ωB97M-V//r²SCAN+rVV10 run on a-SiO2 with an OH site density of 4.1 sites/nm², reaction O-H* + Ru(EtCp)2 → O-Ru(EtCp)* + EtCpH (Ru(EtCp)2 = bis(ethylcyclopentadienyl)ruthenium) at a full inhibitor layer of butanoic acid (bound by nPrCOOH + OH* → C4H7O2* + H2O; 3.4 per nm²), less one molecule per cell,, 1.45 nm² cell (remark: not checked against measurements; an unconfirmed saddle; one patch of a glass that a learned potential made; the slab has a lower form) finished: transition-state energy relative to the separated reactants = 1.34 eV, activation barrier from the adsorbed state = 2.25 eV
r²SCAN+rVV10 run on P42/nmc-phase Hf0.5Zr0.5O2 with 6.25% La cation substitution, charge-compensated by vacancies on 1.56% of O sites, plus uncompensated vacancies on another 1.56% of O sites, stress-free, one quasi-random Hf15Zr15La2O62 cell (remark: not checked against measurements; the tetragonal cell is distorted, and is tetragonal only on average) finished: shortest pseudocubic lattice parameter = 5.106 angstrom, intermediate pseudocubic lattice parameter = 5.111 angstrom, max(a_pc, b_pc, c_pc) = 5.201 angstrom